First-principles data

| Compound | Symmetry | System | Method | Remark | Result |
|---|---|---|---|---|---|
| Ta₃YO₉ | P2₁/m, #11 | temperature: 300, mass of: Y, mass: 175.0 | Boltzmann equation in r²SCAN, with Y's mass set to 175 | - | Tr(κ_ph)/3 at room temperature from the phonon Boltzmann equation at the r2SCAN level, with one atomic species assigned a different mass 5.86 W/m-K; lattice thermal conductivity along the most conductive direction at room temperature (BTE, r2SCAN, atomic mass of one element changed) 7.96 W/m-K; r2SCAN BTE phonon thermal conductivity κ_ph in the direction of poorest heat conduction at room temperature, with one element assigned a different mass 4.68 W/m-K; lattice thermal conductivity anisotropy κ_max/κ_min at room temperature with one element's mass changed (BTE, r2SCAN) 1.70; isotopically pure average lattice thermal conductivity at room temperature (r2SCAN, BTE, one element's mass changed) 5.87 W/m-K; mean fractional linewidth ⟨Γ/ω⟩ at room temperature from the phonon BTE (r2SCAN, one element assigned a different mass) 2.15 % |
| MgZn2Te3 | Imm2 | temperature: 300, mass of: Te, mass: 79.0 | Boltzmann equation in r²SCAN+rVV10, with Te's mass set to 79 | - | Tr(κ_ph)/3 at room temperature from the phonon Boltzmann equation at the r2SCAN level, with one atomic species assigned a different mass 10.49 W/m-K; lattice thermal conductivity along the most conductive direction at room temperature (BTE, r2SCAN, atomic mass of one element changed) 11.27 W/m-K; r2SCAN BTE phonon thermal conductivity κ_ph in the direction of poorest heat conduction at room temperature, with one element assigned a different mass 10.06 W/m-K; lattice thermal conductivity anisotropy κ_max/κ_min at room temperature with one element's mass changed (BTE, r2SCAN) 1.12; isotopically pure average lattice thermal conductivity at room temperature (r2SCAN, BTE, one element's mass changed) 10.78 W/m-K; mean fractional linewidth ⟨Γ/ω⟩ at room temperature from the phonon BTE (r2SCAN, one element assigned a different mass) 1.13 % |
| In₂Cu₂TeS₃ | C2, #5 | temperature: 300, mass of: Te, mass: 79.0 | Boltzmann equation in r²SCAN, with Te's mass set to 79 | - | Tr(κ_ph)/3 at room temperature from the phonon Boltzmann equation at the r2SCAN level, with one atomic species assigned a different mass 6.89 W/m-K; lattice thermal conductivity along the most conductive direction at room temperature (BTE, r2SCAN, atomic mass of one element changed) 7.20 W/m-K; r2SCAN BTE phonon thermal conductivity κ_ph in the direction of poorest heat conduction at room temperature, with one element assigned a different mass 6.55 W/m-K; lattice thermal conductivity anisotropy κ_max/κ_min at room temperature with one element's mass changed (BTE, r2SCAN) 1.10; isotopically pure average lattice thermal conductivity at room temperature (r2SCAN, BTE, one element's mass changed) 6.92 W/m-K; mean fractional linewidth ⟨Γ/ω⟩ at room temperature from the phonon BTE (r2SCAN, one element assigned a different mass) 2.85 % |
| MoIn₂O₆ | P4₂/mnm, #136 | temperature: 300, mass of: In, mass: 69.7 | Boltzmann equation in r²SCAN, with In's mass set to 69.7 | - | Tr(κ_ph)/3 at room temperature from the phonon Boltzmann equation at the r2SCAN level, with one atomic species assigned a different mass 8.39 W/m-K; lattice thermal conductivity along the most conductive direction at room temperature (BTE, r2SCAN, atomic mass of one element changed) 8.63 W/m-K; r2SCAN BTE phonon thermal conductivity κ_ph in the direction of poorest heat conduction at room temperature, with one element assigned a different mass 7.91 W/m-K; lattice thermal conductivity anisotropy κ_max/κ_min at room temperature with one element's mass changed (BTE, r2SCAN) 1.09; isotopically pure average lattice thermal conductivity at room temperature (r2SCAN, BTE, one element's mass changed) 8.49 W/m-K; mean fractional linewidth ⟨Γ/ω⟩ at room temperature from the phonon BTE (r2SCAN, one element assigned a different mass) 3.24 % |
| WNiO₄ | P2/c, #13 | temperature: 300, mass of: W, mass: 58.7 | Boltzmann equation in r²SCAN, with W's mass set to 58.7 | without scattering by spins | Tr(κ_ph)/3 at room temperature from the phonon Boltzmann equation at the r2SCAN level, with one atomic species assigned a different mass 10.89 W/m-K; lattice thermal conductivity along the most conductive direction at room temperature (BTE, r2SCAN, atomic mass of one element changed) 14.29 W/m-K; r2SCAN BTE phonon thermal conductivity κ_ph in the direction of poorest heat conduction at room temperature, with one element assigned a different mass 8.62 W/m-K; lattice thermal conductivity anisotropy κ_max/κ_min at room temperature with one element's mass changed (BTE, r2SCAN) 1.66; isotopically pure average lattice thermal conductivity at room temperature (r2SCAN, BTE, one element's mass changed) 11.01 W/m-K; κ_ph,a (300 K, r2SCAN BTE, modified mass for one atomic species) 9.82 W/m-K |
| BeCu₂GeTe₄ | I4̄, #82 | temperature: 300, mass of: Be, mass: 65.4 | Boltzmann equation in r²SCAN, with Be's mass set to 65.4 | - | Tr(κ_ph)/3 at room temperature from the phonon Boltzmann equation at the r2SCAN level, with one atomic species assigned a different mass 11.19 W/m-K; lattice thermal conductivity along the most conductive direction at room temperature (BTE, r2SCAN, atomic mass of one element changed) 11.43 W/m-K; r2SCAN BTE phonon thermal conductivity κ_ph in the direction of poorest heat conduction at room temperature, with one element assigned a different mass 10.71 W/m-K; lattice thermal conductivity anisotropy κ_max/κ_min at room temperature with one element's mass changed (BTE, r2SCAN) 1.07; isotopically pure average lattice thermal conductivity at room temperature (r2SCAN, BTE, one element's mass changed) 11.46 W/m-K; mean fractional linewidth ⟨Γ/ω⟩ at room temperature from the phonon BTE (r2SCAN, one element assigned a different mass) 0.93 % |
| MoHfSb₄ | Cm, #8 | temperature: 300, mass of: Hf, mass: 96.0 | Boltzmann equation in r²SCAN, with Hf's mass set to 96 | without scattering by electrons | Tr(κ_ph)/3 at room temperature from the phonon Boltzmann equation at the r2SCAN level, with one atomic species assigned a different mass 7.52 W/m-K; lattice thermal conductivity along the most conductive direction at room temperature (BTE, r2SCAN, atomic mass of one element changed) 8.07 W/m-K; r2SCAN BTE phonon thermal conductivity κ_ph in the direction of poorest heat conduction at room temperature, with one element assigned a different mass 7.20 W/m-K; lattice thermal conductivity anisotropy κ_max/κ_min at room temperature with one element's mass changed (BTE, r2SCAN) 1.12; isotopically pure average lattice thermal conductivity at room temperature (r2SCAN, BTE, one element's mass changed) 7.61 W/m-K; κ_ph,a (300 K, r2SCAN BTE, modified mass for one atomic species) 8.02 W/m-K |
| CuGaSnS4 | I-4 | temperature: 300, mass of: Cu, mass: 200.0 | Boltzmann equation in r²SCAN+rVV10, with Cu's mass set to 200 | - | Tr(κ_ph)/3 at room temperature from the phonon Boltzmann equation at the r2SCAN level, with one atomic species assigned a different mass 4.56 W/m-K; lattice thermal conductivity along the most conductive direction at room temperature (BTE, r2SCAN, atomic mass of one element changed) 4.93 W/m-K; r2SCAN BTE phonon thermal conductivity κ_ph in the direction of poorest heat conduction at room temperature, with one element assigned a different mass 4.37 W/m-K; lattice thermal conductivity anisotropy κ_max/κ_min at room temperature with one element's mass changed (BTE, r2SCAN) 1.13; isotopically pure average lattice thermal conductivity at room temperature (r2SCAN, BTE, one element's mass changed) 4.67 W/m-K; mean fractional linewidth ⟨Γ/ω⟩ at room temperature from the phonon BTE (r2SCAN, one element assigned a different mass) 1.01 % |
| BiErO₃ | Pnma, #62 | temperature: 300, mass of: Er, mass: 88.9 | Boltzmann equation in r²SCAN, with Er's mass set to 88.9 | - | Tr(κ_ph)/3 at room temperature from the phonon Boltzmann equation at the r2SCAN level, with one atomic species assigned a different mass 4.57 W/m-K; lattice thermal conductivity along the most conductive direction at room temperature (BTE, r2SCAN, atomic mass of one element changed) 4.94 W/m-K; r2SCAN BTE phonon thermal conductivity κ_ph in the direction of poorest heat conduction at room temperature, with one element assigned a different mass 4.29 W/m-K; lattice thermal conductivity anisotropy κ_max/κ_min at room temperature with one element's mass changed (BTE, r2SCAN) 1.15; isotopically pure average lattice thermal conductivity at room temperature (r2SCAN, BTE, one element's mass changed) 4.59 W/m-K; mean fractional linewidth ⟨Γ/ω⟩ at room temperature from the phonon BTE (r2SCAN, one element assigned a different mass) 2.42 % |
| AlHg₂CuS₄ | I4̄, #82 | temperature: 300, mass of: Hg, mass: 65.4 | Boltzmann equation in r²SCAN, with Hg's mass set to 65.4 | - | Tr(κ_ph)/3 at room temperature from the phonon Boltzmann equation at the r2SCAN level, with one atomic species assigned a different mass 1.64 W/m-K; lattice thermal conductivity along the most conductive direction at room temperature (BTE, r2SCAN, atomic mass of one element changed) 1.74 W/m-K; r2SCAN BTE phonon thermal conductivity κ_ph in the direction of poorest heat conduction at room temperature, with one element assigned a different mass 1.59 W/m-K; lattice thermal conductivity anisotropy κ_max/κ_min at room temperature with one element's mass changed (BTE, r2SCAN) 1.09; isotopically pure average lattice thermal conductivity at room temperature (r2SCAN, BTE, one element's mass changed) 1.64 W/m-K; mean fractional linewidth ⟨Γ/ω⟩ at room temperature from the phonon BTE (r2SCAN, one element assigned a different mass) 5.17 % |
| chalcopyrite SnCdP₂ | - | temperature: 300, mass of: P, mass: 74.9 | Boltzmann equation in r²SCAN+rVV10, with P's mass set to 74.9 | - | Tr(κ_ph)/3 at room temperature from the phonon Boltzmann equation at the r2SCAN level, with one atomic species assigned a different mass 12.44 W/m-K; lattice thermal conductivity along the most conductive direction at room temperature (BTE, r2SCAN, atomic mass of one element changed) 12.60 W/m-K; r2SCAN BTE phonon thermal conductivity κ_ph in the direction of poorest heat conduction at room temperature, with one element assigned a different mass 12.36 W/m-K; lattice thermal conductivity anisotropy κ_max/κ_min at room temperature with one element's mass changed (BTE, r2SCAN) 1.02; isotopically pure average lattice thermal conductivity at room temperature (r2SCAN, BTE, one element's mass changed) 12.63 W/m-K; mean fractional linewidth ⟨Γ/ω⟩ at room temperature from the phonon BTE (r2SCAN, one element assigned a different mass) 1.22 % |
| ordered Mg₀.₇₅Hg₀.₂₅Te | I4̄2m, #121 | temperature: 300, mass of: Hg, mass: 24.3 | Boltzmann equation in r²SCAN+rVV10, with Hg's mass set to 24.3 | - | Tr(κ_ph)/3 at room temperature from the phonon Boltzmann equation at the r2SCAN level, with one atomic species assigned a different mass 5.35 W/m-K; lattice thermal conductivity along the most conductive direction at room temperature (BTE, r2SCAN, atomic mass of one element changed) 5.41 W/m-K; r2SCAN BTE phonon thermal conductivity κ_ph in the direction of poorest heat conduction at room temperature, with one element assigned a different mass 5.32 W/m-K; lattice thermal conductivity anisotropy κ_max/κ_min at room temperature with one element's mass changed (BTE, r2SCAN) 1.02; isotopically pure average lattice thermal conductivity at room temperature (r2SCAN, BTE, one element's mass changed) 5.44 W/m-K; mean fractional linewidth ⟨Γ/ω⟩ at room temperature from the phonon BTE (r2SCAN, one element assigned a different mass) 2.37 % |
| double perovskite UZnSr₂O₆ | - | temperature: 300, mass of: U, mass: 183.8 | Boltzmann equation in r²SCAN, with U's mass set to 183.8 | - | Tr(κ_ph)/3 at room temperature from the phonon Boltzmann equation at the r2SCAN level, with one atomic species assigned a different mass 2.64 W/m-K; lattice thermal conductivity along the most conductive direction at room temperature (BTE, r2SCAN, atomic mass of one element changed) 2.84 W/m-K; r2SCAN BTE phonon thermal conductivity κ_ph in the direction of poorest heat conduction at room temperature, with one element assigned a different mass 2.44 W/m-K; lattice thermal conductivity anisotropy κ_max/κ_min at room temperature with one element's mass changed (BTE, r2SCAN) 1.16; isotopically pure average lattice thermal conductivity at room temperature (r2SCAN, BTE, one element's mass changed) 2.64 W/m-K; mean fractional linewidth ⟨Γ/ω⟩ at room temperature from the phonon BTE (r2SCAN, one element assigned a different mass) 4.31 % |
| zinc-blende BeS | F4̄3m, #216 | temperature: 300, mass of: Be, mass: 6.4 | Boltzmann equation in r²SCAN, with Be's mass set to 6.4 | - | Tr(κ_ph)/3 at room temperature from the phonon Boltzmann equation at the r2SCAN level, with one atomic species assigned a different mass 228.42 W/m-K; lattice thermal conductivity along the most conductive direction at room temperature (BTE, r2SCAN, atomic mass of one element changed) 228.42 W/m-K; r2SCAN BTE phonon thermal conductivity κ_ph in the direction of poorest heat conduction at room temperature, with one element assigned a different mass 228.42 W/m-K; lattice thermal conductivity anisotropy κ_max/κ_min at room temperature with one element's mass changed (BTE, r2SCAN) 1.00; isotopically pure average lattice thermal conductivity at room temperature (r2SCAN, BTE, one element's mass changed) 297.18 W/m-K; mean fractional linewidth ⟨Γ/ω⟩ at room temperature from the phonon BTE (r2SCAN, one element assigned a different mass) 0.30 % |
| jadeite (NaAlSi2O6) | C2/c | temperature: 300, mass of: Na, mass: 6.9 | Boltzmann equation in r²SCAN, with Na's mass set to 6.9 | - | Tr(κ_ph)/3 at room temperature from the phonon Boltzmann equation at the r2SCAN level, with one atomic species assigned a different mass 13.29 W/m-K; lattice thermal conductivity along the most conductive direction at room temperature (BTE, r2SCAN, atomic mass of one element changed) 17.76 W/m-K; r2SCAN BTE phonon thermal conductivity κ_ph in the direction of poorest heat conduction at room temperature, with one element assigned a different mass 10.70 W/m-K; lattice thermal conductivity anisotropy κ_max/κ_min at room temperature with one element's mass changed (BTE, r2SCAN) 1.66; isotopically pure average lattice thermal conductivity at room temperature (r2SCAN, BTE, one element's mass changed) 13.31 W/m-K; mean fractional linewidth ⟨Γ/ω⟩ at room temperature from the phonon BTE (r2SCAN, one element assigned a different mass) 1.20 % |
| SnGa₄As₂Se | I4̄2m, #121 | temperature: 300, mass of: As, mass: 121.8 | Boltzmann equation in r²SCAN+rVV10, with As's mass set to 121.8 | - | Tr(κ_ph)/3 at room temperature from the phonon Boltzmann equation at the r2SCAN level, with one atomic species assigned a different mass 12.92 W/m-K; lattice thermal conductivity along the most conductive direction at room temperature (BTE, r2SCAN, atomic mass of one element changed) 14.09 W/m-K; r2SCAN BTE phonon thermal conductivity κ_ph in the direction of poorest heat conduction at room temperature, with one element assigned a different mass 10.58 W/m-K; lattice thermal conductivity anisotropy κ_max/κ_min at room temperature with one element's mass changed (BTE, r2SCAN) 1.33; isotopically pure average lattice thermal conductivity at room temperature (r2SCAN, BTE, one element's mass changed) 13.14 W/m-K; mean fractional linewidth ⟨Γ/ω⟩ at room temperature from the phonon BTE (r2SCAN, one element assigned a different mass) 0.77 % |
| ZnCd₂Se₃ | Imm2, #44 | temperature: 300, mass of: Zn, mass: 200.6 | Boltzmann equation in r²SCAN+rVV10, with Zn's mass set to 200.6 | - | Tr(κ_ph)/3 at room temperature from the phonon Boltzmann equation at the r2SCAN level, with one atomic species assigned a different mass 5.75 W/m-K; lattice thermal conductivity along the most conductive direction at room temperature (BTE, r2SCAN, atomic mass of one element changed) 6.26 W/m-K; r2SCAN BTE phonon thermal conductivity κ_ph in the direction of poorest heat conduction at room temperature, with one element assigned a different mass 5.48 W/m-K; lattice thermal conductivity anisotropy κ_max/κ_min at room temperature with one element's mass changed (BTE, r2SCAN) 1.14; isotopically pure average lattice thermal conductivity at room temperature (r2SCAN, BTE, one element's mass changed) 5.96 W/m-K; mean fractional linewidth ⟨Γ/ω⟩ at room temperature from the phonon BTE (r2SCAN, one element assigned a different mass) 1.69 % |
| ottemannite Sn₂S₃ | Pnma, #62 | temperature: 300, mass of: S, mass: 44.9 | Boltzmann equation in r²SCAN+rVV10, with S's mass set to 44.9 | - | Tr(κ_ph)/3 at room temperature from the phonon Boltzmann equation at the r2SCAN level, with one atomic species assigned a different mass 2.04 W/m-K; lattice thermal conductivity along the most conductive direction at room temperature (BTE, r2SCAN, atomic mass of one element changed) 4.44 W/m-K; r2SCAN BTE phonon thermal conductivity κ_ph in the direction of poorest heat conduction at room temperature, with one element assigned a different mass 0.73 W/m-K; lattice thermal conductivity anisotropy κ_max/κ_min at room temperature with one element's mass changed (BTE, r2SCAN) 6.10; isotopically pure average lattice thermal conductivity at room temperature (r2SCAN, BTE, one element's mass changed) 2.08 W/m-K; mean fractional linewidth ⟨Γ/ω⟩ at room temperature from the phonon BTE (r2SCAN, one element assigned a different mass) 2.22 % |
| TmVO4 | I41/amd | temperature: 300, grain: 20, mass of: Tm, mass: 60.4 | Boltzmann equation in r²SCAN, with Tm's mass set to 60.4 | - | Tr(κ_ph)/3 at room temperature from the phonon Boltzmann equation at the r2SCAN level, with one atomic species assigned a different mass 9.67 W/m-K; lattice thermal conductivity along the most conductive direction at room temperature (BTE, r2SCAN, atomic mass of one element changed) 12.24 W/m-K; r2SCAN BTE phonon thermal conductivity κ_ph in the direction of poorest heat conduction at room temperature, with one element assigned a different mass 8.38 W/m-K; lattice thermal conductivity anisotropy κ_max/κ_min at room temperature with one element's mass changed (BTE, r2SCAN) 1.46; isotopically pure average lattice thermal conductivity at room temperature (r2SCAN, BTE, one element's mass changed) 9.68 W/m-K; mean fractional linewidth ⟨Γ/ω⟩ at room temperature from the phonon BTE (r2SCAN, one element assigned a different mass) 1.91 % |
| olivine-type Mg₂SiS₄ | - | temperature: 300, mass of: S, mass: 16.0 | Boltzmann equation in r²SCAN, with S's mass set to 16 | - | Tr(κ_ph)/3 at room temperature from the phonon Boltzmann equation at the r2SCAN level, with one atomic species assigned a different mass 5.59 W/m-K; lattice thermal conductivity along the most conductive direction at room temperature (BTE, r2SCAN, atomic mass of one element changed) 7.50 W/m-K; r2SCAN BTE phonon thermal conductivity κ_ph in the direction of poorest heat conduction at room temperature, with one element assigned a different mass 3.89 W/m-K; lattice thermal conductivity anisotropy κ_max/κ_min at room temperature with one element's mass changed (BTE, r2SCAN) 1.93; isotopically pure average lattice thermal conductivity at room temperature (r2SCAN, BTE, one element's mass changed) 5.66 W/m-K; mean fractional linewidth ⟨Γ/ω⟩ at room temperature from the phonon BTE (r2SCAN, one element assigned a different mass) 1.80 % |
| Mg3WN4 | Pmn21 | temperature: 300, mass of: Mg, mass: 65.4 | Boltzmann equation in r²SCAN, with Mg's mass set to 65.4 | - | Tr(κ_ph)/3 at room temperature from the phonon Boltzmann equation at the r2SCAN level, with one atomic species assigned a different mass 37.11 W/m-K; lattice thermal conductivity along the most conductive direction at room temperature (BTE, r2SCAN, atomic mass of one element changed) 41.61 W/m-K; r2SCAN BTE phonon thermal conductivity κ_ph in the direction of poorest heat conduction at room temperature, with one element assigned a different mass 31.19 W/m-K; lattice thermal conductivity anisotropy κ_max/κ_min at room temperature with one element's mass changed (BTE, r2SCAN) 1.33; isotopically pure average lattice thermal conductivity at room temperature (r2SCAN, BTE, one element's mass changed) 40.78 W/m-K; mean fractional linewidth ⟨Γ/ω⟩ at room temperature from the phonon BTE (r2SCAN, one element assigned a different mass) 0.69 % |
| ordered Mg₀.₇₅Zn₀.₂₅Se | P4̄3m, #215 | temperature: 300, mass of: Mg, mass: 51.7 | Boltzmann equation in r²SCAN, with Mg's mass set to 51.7 | - | Tr(κ_ph)/3 at room temperature from the phonon Boltzmann equation at the r2SCAN level, with one atomic species assigned a different mass 14.19 W/m-K; lattice thermal conductivity along the most conductive direction at room temperature (BTE, r2SCAN, atomic mass of one element changed) 14.19 W/m-K; r2SCAN BTE phonon thermal conductivity κ_ph in the direction of poorest heat conduction at room temperature, with one element assigned a different mass 14.19 W/m-K; lattice thermal conductivity anisotropy κ_max/κ_min at room temperature with one element's mass changed (BTE, r2SCAN) 1.00; isotopically pure average lattice thermal conductivity at room temperature (r2SCAN, BTE, one element's mass changed) 14.91 W/m-K; mean fractional linewidth ⟨Γ/ω⟩ at room temperature from the phonon BTE (r2SCAN, one element assigned a different mass) 0.88 % |
| half-Heusler SnPtZr | - | temperature: 300, mass of: Pt, mass: 105.0 | Boltzmann equation in r²SCAN, with Pt's mass set to 105 | - | Tr(κ_ph)/3 at room temperature from the phonon Boltzmann equation at the r2SCAN level, with one atomic species assigned a different mass 18.25 W/m-K; lattice thermal conductivity along the most conductive direction at room temperature (BTE, r2SCAN, atomic mass of one element changed) 18.25 W/m-K; r2SCAN BTE phonon thermal conductivity κ_ph in the direction of poorest heat conduction at room temperature, with one element assigned a different mass 18.25 W/m-K; lattice thermal conductivity anisotropy κ_max/κ_min at room temperature with one element's mass changed (BTE, r2SCAN) 1.00; isotopically pure average lattice thermal conductivity at room temperature (r2SCAN, BTE, one element's mass changed) 19.34 W/m-K; mean fractional linewidth ⟨Γ/ω⟩ at room temperature from the phonon BTE (r2SCAN, one element assigned a different mass) 0.41 % |
| W₄SrO₁₂ | Im3̄m, #229 | temperature: 300, grain: 20, mass of: Sr, mass: 300.0 | Boltzmann equation in r²SCAN+rVV10, with Sr's mass set to 300 | without scattering by electrons; metallic, and in good metals electrons carry most of the heat; the lattice part leaves out scattering by electrons, so may be too high | Tr(κ_ph)/3 at room temperature from the phonon Boltzmann equation at the r2SCAN level, with one atomic species assigned a different mass 17.78 W/m-K; lattice thermal conductivity along the most conductive direction at room temperature (BTE, r2SCAN, atomic mass of one element changed) 17.78 W/m-K; r2SCAN BTE phonon thermal conductivity κ_ph in the direction of poorest heat conduction at room temperature, with one element assigned a different mass 17.78 W/m-K; lattice thermal conductivity anisotropy κ_max/κ_min at room temperature with one element's mass changed (BTE, r2SCAN) 1.00; isotopically pure average lattice thermal conductivity at room temperature (r2SCAN, BTE, one element's mass changed) 17.86 W/m-K; κ_ph,a (300 K, r2SCAN BTE, modified mass for one atomic species) 17.78 W/m-K |
| SnInAgSe₄ | I4̄, #82 | temperature: 300, grain: 20, mass of: Ag, mass: 63.5 | Boltzmann equation in r²SCAN+rVV10, with Ag's mass set to 63.5 | - | Tr(κ_ph)/3 at room temperature from the phonon Boltzmann equation at the r2SCAN level, with one atomic species assigned a different mass 2.01 W/m-K; lattice thermal conductivity along the most conductive direction at room temperature (BTE, r2SCAN, atomic mass of one element changed) 2.52 W/m-K; r2SCAN BTE phonon thermal conductivity κ_ph in the direction of poorest heat conduction at room temperature, with one element assigned a different mass 1.75 W/m-K; lattice thermal conductivity anisotropy κ_max/κ_min at room temperature with one element's mass changed (BTE, r2SCAN) 1.43; isotopically pure average lattice thermal conductivity at room temperature (r2SCAN, BTE, one element's mass changed) 2.02 W/m-K; mean fractional linewidth ⟨Γ/ω⟩ at room temperature from the phonon BTE (r2SCAN, one element assigned a different mass) 1.87 % |
| iridarsenite (IrAs₂) | P2₁/c, #14 | temperature: 300, mass of: Ir, mass: 74.9 | Boltzmann equation in r²SCAN, with Ir's mass set to 74.9 | - | Tr(κ_ph)/3 at room temperature from the phonon Boltzmann equation at the r2SCAN level, with one atomic species assigned a different mass 40.83 W/m-K; lattice thermal conductivity along the most conductive direction at room temperature (BTE, r2SCAN, atomic mass of one element changed) 43.88 W/m-K; r2SCAN BTE phonon thermal conductivity κ_ph in the direction of poorest heat conduction at room temperature, with one element assigned a different mass 35.85 W/m-K; lattice thermal conductivity anisotropy κ_max/κ_min at room temperature with one element's mass changed (BTE, r2SCAN) 1.22; isotopically pure average lattice thermal conductivity at room temperature (r2SCAN, BTE, one element's mass changed) 40.91 W/m-K; mean fractional linewidth ⟨Γ/ω⟩ at room temperature from the phonon BTE (r2SCAN, one element assigned a different mass) 0.17 % |
| CuInTe2 | I-42d | temperature: 300, mass of: In, mass: 27.0 | Boltzmann equation in r²SCAN+rVV10, with In's mass set to 27 | - | Tr(κ_ph)/3 at room temperature from the phonon Boltzmann equation at the r2SCAN level, with one atomic species assigned a different mass 8.99 W/m-K; lattice thermal conductivity along the most conductive direction at room temperature (BTE, r2SCAN, atomic mass of one element changed) 9.15 W/m-K; r2SCAN BTE phonon thermal conductivity κ_ph in the direction of poorest heat conduction at room temperature, with one element assigned a different mass 8.67 W/m-K; lattice thermal conductivity anisotropy κ_max/κ_min at room temperature with one element's mass changed (BTE, r2SCAN) 1.06; isotopically pure average lattice thermal conductivity at room temperature (r2SCAN, BTE, one element's mass changed) 9.17 W/m-K; mean fractional linewidth ⟨Γ/ω⟩ at room temperature from the phonon BTE (r2SCAN, one element assigned a different mass) 1.22 % |
| rock-salt SrO | Fm-3m | temperature: 300, mass of: O, mass: 4.0 | Boltzmann equation in r²SCAN, with O's mass set to 4 | - | Tr(κ_ph)/3 at room temperature from the phonon Boltzmann equation at the r2SCAN level, with one atomic species assigned a different mass 28.74 W/m-K; lattice thermal conductivity along the most conductive direction at room temperature (BTE, r2SCAN, atomic mass of one element changed) 28.74 W/m-K; r2SCAN BTE phonon thermal conductivity κ_ph in the direction of poorest heat conduction at room temperature, with one element assigned a different mass 28.74 W/m-K; lattice thermal conductivity anisotropy κ_max/κ_min at room temperature with one element's mass changed (BTE, r2SCAN) 1.00; isotopically pure average lattice thermal conductivity at room temperature (r2SCAN, BTE, one element's mass changed) 29.73 W/m-K; mean fractional linewidth ⟨Γ/ω⟩ at room temperature from the phonon BTE (r2SCAN, one element assigned a different mass) 2.02 % |
| ZnBeSi₂P₄ | I4̄, #82 | temperature: 300, grain: 20, mass of: Zn, mass: 112.4 | Boltzmann equation in r²SCAN, with Zn's mass set to 112.4 | - | Tr(κ_ph)/3 at room temperature from the phonon Boltzmann equation at the r2SCAN level, with one atomic species assigned a different mass 30.28 W/m-K; lattice thermal conductivity along the most conductive direction at room temperature (BTE, r2SCAN, atomic mass of one element changed) 31.32 W/m-K; r2SCAN BTE phonon thermal conductivity κ_ph in the direction of poorest heat conduction at room temperature, with one element assigned a different mass 28.19 W/m-K; lattice thermal conductivity anisotropy κ_max/κ_min at room temperature with one element's mass changed (BTE, r2SCAN) 1.11; isotopically pure average lattice thermal conductivity at room temperature (r2SCAN, BTE, one element's mass changed) 32.43 W/m-K; mean fractional linewidth ⟨Γ/ω⟩ at room temperature from the phonon BTE (r2SCAN, one element assigned a different mass) 0.39 % |
| cubic double perovskite WMgBa₂O₆ | - | temperature: 300, mass of: Mg, mass: 65.4 | Boltzmann equation in r²SCAN, with Mg's mass set to 65.4 | - | Tr(κ_ph)/3 at room temperature from the phonon Boltzmann equation at the r2SCAN level, with one atomic species assigned a different mass 6.64 W/m-K; lattice thermal conductivity along the most conductive direction at room temperature (BTE, r2SCAN, atomic mass of one element changed) 6.64 W/m-K; r2SCAN BTE phonon thermal conductivity κ_ph in the direction of poorest heat conduction at room temperature, with one element assigned a different mass 6.64 W/m-K; lattice thermal conductivity anisotropy κ_max/κ_min at room temperature with one element's mass changed (BTE, r2SCAN) 1.00; isotopically pure average lattice thermal conductivity at room temperature (r2SCAN, BTE, one element's mass changed) 6.73 W/m-K; mean fractional linewidth ⟨Γ/ω⟩ at room temperature from the phonon BTE (r2SCAN, one element assigned a different mass) 1.39 % |
| chalcopyrite MgSiAs2 | I-42d | temperature: 300, mass of: Mg, mass: 63.5 | Boltzmann equation in r²SCAN, with Mg's mass set to 63.5 | - | Tr(κ_ph)/3 at room temperature from the phonon Boltzmann equation at the r2SCAN level, with one atomic species assigned a different mass 13.37 W/m-K; lattice thermal conductivity along the most conductive direction at room temperature (BTE, r2SCAN, atomic mass of one element changed) 13.77 W/m-K; r2SCAN BTE phonon thermal conductivity κ_ph in the direction of poorest heat conduction at room temperature, with one element assigned a different mass 12.57 W/m-K; lattice thermal conductivity anisotropy κ_max/κ_min at room temperature with one element's mass changed (BTE, r2SCAN) 1.10; isotopically pure average lattice thermal conductivity at room temperature (r2SCAN, BTE, one element's mass changed) 13.74 W/m-K; mean fractional linewidth ⟨Γ/ω⟩ at room temperature from the phonon BTE (r2SCAN, one element assigned a different mass) 0.63 % |
| BeZn₃Se₄ | P4̄3m, #215 | temperature: 300, mass of: Zn, mass: 200.6 | Boltzmann equation in r²SCAN, with Zn's mass set to 200.6 | - | Tr(κ_ph)/3 at room temperature from the phonon Boltzmann equation at the r2SCAN level, with one atomic species assigned a different mass 8.02 W/m-K; lattice thermal conductivity along the most conductive direction at room temperature (BTE, r2SCAN, atomic mass of one element changed) 8.02 W/m-K; r2SCAN BTE phonon thermal conductivity κ_ph in the direction of poorest heat conduction at room temperature, with one element assigned a different mass 8.02 W/m-K; lattice thermal conductivity anisotropy κ_max/κ_min at room temperature with one element's mass changed (BTE, r2SCAN) 1.00; isotopically pure average lattice thermal conductivity at room temperature (r2SCAN, BTE, one element's mass changed) 8.74 W/m-K; mean fractional linewidth ⟨Γ/ω⟩ at room temperature from the phonon BTE (r2SCAN, one element assigned a different mass) 0.79 % |